PdNiSi2 (space group Pmc2_1), +2% uniaxial deformation along [001]; MACE-MPA-0 (machine-learned potential); ΔE vs. the undeformed cell: 2.494 meV per atom; stress along the uniaxial loading direction (positive for tension): 2.943 GPa
HfTa2Nb4N7 (space group Cm), (001) in-plane biaxial strain of +0.5%; PET-MAD-S 1.6 (machine-learned potential); ΔE vs. the undeformed cell: 0.785 meV per atom; average in-plane stress (σxx + σyy)/2 (tensile > 0): 2.281 GPa